trigonal ordered Mg$_{0.5}$Zn$_{0.5}$S$_{0.75}$Se$_{0.25}$(11$\bar{2}$0) surface [P3m1], d$_{slab}$ = 7.9 Å / WC / ionisation energy: 6.12 eV
trigonal GaAgSeTe(11$\bar{2}$0) surface [P3m1], d$_{slab}$ = 7.7 Å / DFT-PBEsol (remark: doubtful: the cells may differ in a second way, such as a distortion that only some of them made, so their differences needn't come from the stated change) / ionisation energy: 5.38 eV
CdBe4S3Se2 [R3m], (11-20) surface, 7.2 Å film / MACE-MPA-0 (machine-learned potential) / γ$_{surf}$: 0.28 J/m^2
monoclinic ordered CuGa$_{0.5}$Al$_{0.5}$O$_{2}$ [C2/m], neutral missing Cu atom (v$_{\mathrm{Cu}}$), (10$\bar{1}$0) biaxial strain ε = +2.4%, 32-atom cell, relative to the pure elements / MACE-MPA-0 (machine-learned potential) / defect formation enthalpy ΔH$_{f}$: 0.72 eV
tetragonal InYN$_{2}$(110) surface [P4/mmm], d$_{slab}$ = 7.2 Å / DFT-PBEsol / electron work function: 3.90 eV
monoclinic Sc$_{2}$S$_{3}$(010) surface [C2/m], d$_{slab}$ = 10.9 Å / vdW-DF-cx / ionisation energy: 5.37 eV
trigonal ZrHf$_{2}$CN$_{2}$ [P3m1], neutral missing Zr atom (v$_{\mathrm{Zr}}$), 24-atom cell, chemical potentials of the pure elements / MACE-MPA-0 (machine-learned potential) / defect formation enthalpy ΔH$_{f}$: 4.34 eV
WSeTe, neutral missing Te atom (v$_{\mathrm{Te}}$) in a sheet, simulation box of 36 atoms / HSE06@PBE / calculated maximum gap around the Fermi energy: 1.598 eV / calculated occupied-unoccupied gap: 1.598 eV
monoclinic Al$_{2}$NiCo(001) surface [P2$_{1}$], d$_{slab}$ = 9.1 Å / DFT (r2SCAN) / average DOS within approximately ±0.2 eV of the Fermi level: 0.579 states/eV per atom
trigonal HfSiC$_{2}$(11$\bar{2}$0) surface [P3m1], d$_{slab}$ = 10.1 Å / DFT-PBEsol / ionisation energy: 3.84 eV
CaBi2 [Cmcm], (001) surface, 11.3 Å film / DFT (r2SCAN) / γ$_{surf}$: 0.57 J/m^2
hexagonal GaZnAu(10$\bar{1}$0) surface [P$\bar{6}$2m], d$_{slab}$ = 6.3 Å / DFT (r2SCAN) / average DOS within approximately ±0.2 eV of the Fermi level: 0.387 states/eV per atom
orthorhombic ordered Mg$_{0.5}$Cd$_{0.5}$F$_{2}$ [Cmmm], neutral missing F atom (v$_{\mathrm{F}}$) (4-fold site), biaxially strained by +1.5% in the (010) plane (tetragonal {110}), cell of 24 atoms / DFT-PBEsol (remark: doubtful: the moment doesn't fit the electron count, so bands are partly filled on this k-mesh) / calculated maximum gap around the Fermi energy: 3.320 eV / calculated occupied-unoccupied gap: 0.000 eV
BAl5N6 [R3], neutral Al vacancy (site 2 of 3), 48-atom cell / DFT (r2SCAN) / total spin moment m$_{s}$ of the cell: 3 μ_B / maximum local spin moment: 0.536 μ_B
orthorhombic NiCu$_{2}$Rh [Pmm2] / DFT-PBEsol / calculated band-gap energy: 0.00 eV
tetragonal Al$_{3}$Ru$_{2}$ [I4/mmm], Zn incorporated on the Al sublattice (Zn$_{\mathrm{Al}}$) (next to 9 Al and 5 Ru), 1-in-15 replacement / DFT (LDA) (remark: doubtful: it includes the strain energy of another functional's geometry) / substitution energy: 1.16 eV
CaC$_{2}$-I(110) surface, d$_{slab}$ = 8.1 Å / DFT-PBEsol / γ$_{surf}$: 0.43 J/m^2
trigonal SnTiS$_{2}$Te$_{2}$ [P3m1], neutral missing Ti atom (v$_{\mathrm{Ti}}$), 24-atom cell, chemical potentials of the pure elements / r²SCAN+D3(BJ) / defect formation enthalpy ΔH$_{f}$: 4.36 eV
ZnI2 [P42/nmc], sheet, 3 layers / rVV10 / ionisation energy: 6.00 eV
orthorhombic ordered CuIn$_{0.5}$Al$_{1.5}$ [Fmm2] / PET-OMat-S (machine-learned potential) (remark: without LO-TO splitting) / highest optical phonon frequency at Γ: 273 cm^-1
monoclinic ordered Ge$_{0.5}$Si$_{4.5}$C$_{2}$ [Cm], As incorporated on the Si sublattice (As$_{\mathrm{Si}}$) (site 4 of 9), 1-in-18 replacement / PET-OMat-S (machine-learned potential) / substitution energy: 0.67 eV
γ-AlTi(110) surface [P4/mmm], d$_{slab}$ = 12.0 Å / WC (remark: doubtful: it includes the strain energy of another functional's geometry) / γ$_{surf}$: 1.79 J/m^2
cubic Co$_{2}$SiO$_{4}$ [Fd$\bar{3}$m] / DFT-PBEsol / average DOS within approximately ±0.4 eV of the Fermi level: 0.569 states/eV per atom / spin polarization near E$_{F}$: -97.01 % / maximum local spin moment: 2.576 μ_B [lab value: Co2SiO4 (Pnma): ordered moment = 3.35 μB (single crystal, for Co, Co2 site (4c), neutron diffraction)]
rhombohedral BiSnSbTe$_{4}$ [R3m], ultrathin sheet, N = 2 layers / TPSS (remark: doubtful) / EA: 4.40 eV